Formula  Symmetry  Theory  Result
Ni2FeSe4  C2/m  r²SCAN  mean Bader charge (Ni) 0.58 e; mean Bader charge (Fe) 1.01 e; mean Bader charge (Se) -0.54 e
Ba2Eu2Sb2O  I4/mmm  r2SCAN+rVV10  mean Bader charge (Ba) 1.29 e; mean Bader charge (Eu) 1.33 e; mean Bader charge (Sb) -1.88 e; mean Bader charge (O) -1.46 e
CsHgI  P-3m1  r2SCAN+rVV10  mean Bader charge (Cs) 0.81 e; mean Bader charge (Hg) -0.06 e; mean Bader charge (I) -0.75 e
Ag  Im-3m  r²SCAN  mean Bader charge (Ag) 0.00 e
NbW4Mo5  P4/mmm  r²SCAN  mean Bader charge (Nb) 0.64 e; mean Bader charge (W) -0.08 e; mean Bader charge (Mo) -0.07 e
Cs2Li2PaSe4  C2/m  r2SCAN+rVV10  mean Bader charge (Cs) 0.78 e; mean Bader charge (Li) 0.87 e; mean Bader charge (Pa) 2.11 e; mean Bader charge (Se) -1.35 e
MgPt2Cu  P4/mmm  r²SCAN  mean Bader charge (Mg) 1.64 e; mean Bader charge (Pt) -0.92 e; mean Bader charge (Cu) 0.19 e
Ce4Ni6Al23  C2/m  r²SCAN  mean Bader charge (Ce) 1.12 e; mean Bader charge (Ni) -3.59 e; mean Bader charge (Al) 0.74 e